Task: estimate the DFT (PBE) result for orthorhombic GdZn3 (space group #47) (remark: not the ground state).
Answer: mass density 7.314 g cm⁻³, mean nearest-neighbor separation 3.039 Å, lattice parameter along the a axis 4.282 Å, unit-cell edge length b 4.315 Å, c-axis length 4.342 Å and average distance from the Gd site to its 12 nearest neighbors 3.050 Å

Q: What does PBE+D3(BJ) give for monoclinic W2Mo2SeTe7 (space group #6) (ε_biax = +2% in the (001) plane)?
A: The average DOS within approximately ±0.4 eV of the Fermi level is 0.345 states/eV per atom, the total energy per atom referenced to zero strain is 9.034 meV/atom and the average in-plane stress (tensile positive) is 3.009 GPa.